Within DFT-r2SCAN, manganese cobalt boride (MnCoB2) (space group Pmc2_1) is found to have a plasma frequency of 3.05 eV, a root-mean-square Fermi velocity of 2.68 ×10⁵ m/s, a λ × ρ_0 of 15.5 ×10⁻¹⁶ Ω m², a plasma frequency along the direction where it is lowest of 2.76 eV, a largest intraband plasma frequency of 3.36 eV and a ρ_0λ along the best axis of 12.7 ×10⁻¹⁶ Ω m².

Within DFT-r2SCAN, ordered Hf0.5Zr1.5Ag (space group P4mm) is found to have a plasma frequency of 3.54 eV, a root-mean-square Fermi velocity of 4.66 ×10⁵ m/s, a λ × ρ_0 of 19.6 ×10⁻¹⁶ Ω m², a plasma frequency along the direction where it is lowest of 3.51 eV, a largest intraband plasma frequency of 3.60 eV and a ρ_0λ along the best axis of 19.4 ×10⁻¹⁶ Ω m².

the Pd-Cu-Al compound PdCuAl3 (space group Cmc2_1) was studied in DFT-r2SCAN, where its plasma frequency equals 3.47 eV, its root-mean-square Fermi velocity equals 6.33 ×10⁵ m/s, its λ × ρ_0 equals 28.9 ×10⁻¹⁶ Ω m², its plasma frequency along the direction where it is lowest equals 2.91 eV, its largest intraband plasma frequency equals 4.19 eV and its ρ_0λ along the best axis equals 19.4 ×10⁻¹⁶ Ω m².

yttrium iridium carbide (Y3IrC4) (space group C2/m) was studied in DFT-r2SCAN, where its plasma frequency equals 2.90 eV, its root-mean-square Fermi velocity equals 4.57 ×10⁵ m/s, its λ × ρ_0 equals 28.2 ×10⁻¹⁶ Ω m², its plasma frequency along the direction where it is lowest equals 1.97 eV, its largest intraband plasma frequency equals 3.78 eV and its ρ_0λ along the best axis equals 17.9 ×10⁻¹⁶ Ω m².

barium yttrium bismuth oxide (Ba3YBi2O9) (space group P-3m1) was studied in DFT-r2SCAN, where its plasma frequency equals 1.91 eV, its root-mean-square Fermi velocity equals 4.08 ×10⁵ m/s, its λ × ρ_0 equals 61.1 ×10⁻¹⁶ Ω m², its plasma frequency along the direction where it is lowest equals 0.84 eV, its largest intraband plasma frequency equals 2.26 eV and its ρ_0λ along the best axis equals 45.8 ×10⁻¹⁶ Ω m².

ruthenium tantalum oxide (RuTaO4) (space group I4_1md) was studied in DFT-r2SCAN, where its plasma frequency equals 0.75 eV, its root-mean-square Fermi velocity equals 1.72 ×10⁵ m/s, its λ × ρ_0 equals 164 ×10⁻¹⁶ Ω m², its plasma frequency along the direction where it is lowest equals 0.38 eV, its largest intraband plasma frequency equals 0.89 eV and its ρ_0λ along the best axis equals 124 ×10⁻¹⁶ Ω m².

nickel platinum niobium oxide (NiPtNbO6) (space group P4_2nm) was studied in r2SCAN+U, where its plasma frequency equals 0.93 eV, its root-mean-square Fermi velocity equals 1.16 ×10⁵ m/s, its λ × ρ_0 equals 70.7 ×10⁻¹⁶ Ω m², its plasma frequency along the direction where it is lowest equals 0.87 eV, its largest intraband plasma frequency equals 1.04 eV and its ρ_0λ along the best axis equals 54.6 ×10⁻¹⁶ Ω m².

Within DFT-r2SCAN, HfZr3C2Sb2 (space group P3m1) is found to have a plasma frequency of 4.85 eV, a root-mean-square Fermi velocity of 5.84 ×10⁵ m/s, a λ × ρ_0 of 12.7 ×10⁻¹⁶ Ω m², a plasma frequency along the direction where it is lowest of 3.76 eV, a largest intraband plasma frequency of 5.31 eV and a ρ_0λ along the best axis of 10.6 ×10⁻¹⁶ Ω m².

Hf2Pt3 (space group Cmcm) was studied in DFT-r2SCAN, where its plasma frequency equals 4.21 eV, its root-mean-square Fermi velocity equals 5.28 ×10⁵ m/s, its λ × ρ_0 equals 15.5 ×10⁻¹⁶ Ω m², its plasma frequency along the direction where it is lowest equals 3.87 eV, its largest intraband plasma frequency equals 4.41 eV and its ρ_0λ along the best axis equals 13.8 ×10⁻¹⁶ Ω m².

the Zr-Cu-Sn compound Zr10CuSn7 (space group P-31m) was studied in DFT-r2SCAN, where its plasma frequency equals 2.41 eV, its root-mean-square Fermi velocity equals 2.93 ×10⁵ m/s, its λ × ρ_0 equals 26.7 ×10⁻¹⁶ Ω m², its plasma frequency along the direction where it is lowest equals 1.79 eV, its largest intraband plasma frequency equals 3.32 eV and its ρ_0λ along the best axis equals 15.5 ×10⁻¹⁶ Ω m².

the La-Pt-Cu-Sn compound LaPtCuSn2 (space group I-4m2) was studied in DFT-r2SCAN, where its plasma frequency equals 5.17 eV, its root-mean-square Fermi velocity equals 7.86 ×10⁵ m/s, its λ × ρ_0 equals 15.0 ×10⁻¹⁶ Ω m², its plasma frequency along the direction where it is lowest equals 4.80 eV, its largest intraband plasma frequency equals 5.83 eV and its ρ_0λ along the best axis equals 11.9 ×10⁻¹⁶ Ω m².

Within DFT-r2SCAN, the Pd-Pt-Cu compound Pd3Pt4Cu2 (space group C2/m) is found to have a plasma frequency of 3.86 eV, a root-mean-square Fermi velocity of 2.54 ×10⁵ m/s, a λ × ρ_0 of 10.7 ×10⁻¹⁶ Ω m², a plasma frequency along the direction where it is lowest of 3.30 eV, a largest intraband plasma frequency of 4.52 eV and a ρ_0λ along the best axis of 8.35 ×10⁻¹⁶ Ω m².

Within DFT-r2SCAN, the Ti-Au-In compound Ti6AuIn (space group Pm-3) is found to have a plasma frequency of 1.99 eV, a root-mean-square Fermi velocity of 1.60 ×10⁵ m/s and a λ × ρ_0 of 21.5 ×10⁻¹⁶ Ω m².

Within DFT-r2SCAN, Sc6Zn2CO (space group Fm-3m) is found to have a plasma frequency of 0.57 eV, a root-mean-square Fermi velocity of 1.11 ×10⁵ m/s and a λ × ρ_0 of 186 ×10⁻¹⁶ Ω m².

Within DFT-r2SCAN, barium europium rhenium oxide (Ba2EuReO6) (space group I4/m) is found to have a plasma frequency of 1.42 eV, a root-mean-square Fermi velocity of 1.58 ×10⁵ m/s, a λ × ρ_0 of 40.3 ×10⁻¹⁶ Ω m², a plasma frequency along the direction where it is lowest of 1.34 eV, a largest intraband plasma frequency of 1.57 eV and a ρ_0λ along the best axis of 31.5 ×10⁻¹⁶ Ω m².

ScMgTi2N (space group P4/mmm) was studied in DFT-r2SCAN, where its plasma frequency equals 2.44 eV, its root-mean-square Fermi velocity equals 3.02 ×10⁵ m/s, its λ × ρ_0 equals 26.8 ×10⁻¹⁶ Ω m², its plasma frequency along the direction where it is lowest equals 2.33 eV, its largest intraband plasma frequency equals 2.65 eV and its ρ_0λ along the best axis equals 24.2 ×10⁻¹⁶ Ω m².